Simulation summary

- MeCpH adsorbed on Ir(100), MeCpH: 1-methylcyclopentadiene: rev-vdW-DF2 ΔE_ZPE,ads 0.01 eV, net adsorbate charge (Bader partitioning of the electron density) -0.16 e, ΔWF on adsorption, 1.19 nm² per adsorbate -0.82 eV, maximum harmonic vibrational wavenumber of the adsorbate 3007 cm^-1
- bare β-Ga2O3(010), ordered monolayer of the carboxylic acid C7H6O2 (R-COOH → RCOO* + H*, R = phenyl, H* on a surface anion), 1.46 molecules per nm², 1 per cell: rev-vdW-DF2 (remark: this kind of calculation missed its lab check; such changes were mostly too negative) ΔΦ (vacuum level shift, no band bending) -1.49 eV
- reaction Hf(N(CH3)2)2(NH2)(Cp)* → Hf(HN(CH3)2)(N(CH3)2)Cp(NH)* on Hf/N-terminated HfN(100): r2SCAN+rVV10//rev-vdW-DF2 (remark: the same calculation in rev-vdW-DF2 missed its lab check; a much lower path may exist) Ea from the adsorbed reactant 1.85 eV
- O vacancy with added H near the amorphous HfO2/amorphous SiO2 interface (model 2), 1.0 Å deep in a-HfO2, measured from interface 1: r2SCAN (remark: one site in one model; a lower structure may be missing; not checked against measurements) binding energy versus interstitial H 5.0 Å into amorphous HfO2, positive if bound, EF at the center of the a-HfO2 band gap 0.65 eV